Computed values

With LDA on r2SCAN+rVV10 geometries, we obtain for a free-standing (-101) slab of monoclinic (P21/c) HfO<sub>2</sub> with 8 cation layers (35 Å² surface cell, 3 O swapped for NH on each of the top and bottom faces) (remark: not checked against measurements; sensitive to the arrangement of H) an absolute electrostatic potential energy difference between the vacuum regions on either side of the slab of 0.01 eV.
With PBEsol on r2SCAN+rVV10 geometries, we obtain for a free-standing (010) film of 6 cation layers cut from polar orthorhombic (Pca21) ZrO2 (polar axis c, with 1 × (O replaced by NH) on each face per 27 Å² cell) (remark: not checked against measurements; sensitive to the arrangement of H) an absolute electrostatic potential energy difference between the vacuum regions on either side of the slab of 0.00 eV.
With PBEsol on r2SCAN+rVV10 geometries, we obtain for a substrate-free alpha-Al<sub>2</sub>O<sub>3</sub> film (R-3c corundum) with (11-20) orientation and 6 layers of cations (indices for (a, b, c) = (4.8, 4.8, 13.0) Å, 4 HF(ads) per 36 Å² on each side) (remark: not checked against measurements; some molecules are loosely bound and turn easily; sensitive to the arrangement of H) an absolute electrostatic potential energy difference between the vacuum regions on either side of the slab of 0.01 eV.
With LDA on r2SCAN+rVV10 geometries, we obtain for a free-standing (100) film of 8 cation layers cut from tetragonal (P42/nmc) Hf0.5Zr0.5O2 (indexed on a 3.6 × 3.6 × 5.2 Å cell, Hf and Zr in alternate planes, with 1 × (O replaced by NH) on each face per 37 Å² cell) (remark: not checked against measurements; the film left that phase as it relaxed, and what it became depends on the search; sensitive to the arrangement of H) an absolute electrostatic potential energy difference between the vacuum regions on either side of the slab of 0.00 eV.
With LDA on r2SCAN+rVV10 geometries, we obtain for the 4-cation-layer rutile (P42/mnm) TiO<sub>2</sub>(110) slab in vacuum (2×1 supercell, 1 H<sub>2</sub>O adsorbed on each surface per 38 Å² cell) (remark: not checked against measurements; sensitive to the arrangement of H) an absolute electrostatic potential energy difference between the vacuum regions on either side of the slab of 0.01 eV.
Calculations on free-standing wz-GaN(11-20) (bulk space group P6_3mc, thickness of 10 cation layers) (each surface carrying 4 added H<sub>2</sub>O per 29 Å²) with r2SCAN on r2SCAN+rVV10 geometries (remark: not checked against measurements; some molecules are loosely bound and turn easily; sensitive to the arrangement of H) yield an absolute electrostatic potential energy difference between the vacuum regions on either side of the slab of 0.01 eV.